When lithium substituting for carbon (Li<sub>C</sub>) in 4H-silicon carbide (4H polytype, C k site, charge state +1, off-site Li resembling an interstitial-vacancy pair, free-carrier scattering neglected, directionally averaged) is calculated with PBEsol (partly with r2SCAN force constants) + T-matrix and Boltzmann transport (remark: the same calculation in r2SCAN missed its lab check on dopants that give free carriers; the defect's scattering is probably a little low; rough, as it's largely extrapolated to long waves; from a small supercell, whose images affect the defect strongly; sensitive to a small gap between the defect's levels), the phononic thermal conductivity at 300 K with 1 × 10²¹ defects per cubic centimetre is 44.4 W m-1 K-1. We ran HSE06 (partly with r2SCAN force constants) + T-matrix and Boltzmann transport on interstitial B in ZnInGaO4 [R3m] (ordered model, charge +3, no free-carrier scattering, 1e20 defects/cm³, averaged over directions) (remark: the same calculation in r2SCAN missed its lab check on dopants that give free carriers; the defect's scattering is probably a little low; the real, disordered material conducts heat much less well) and found that its phonon thermal conductivity at 300 K including only the defect's force-constant perturbation and not its mass is 14.4 W m-1 K-1.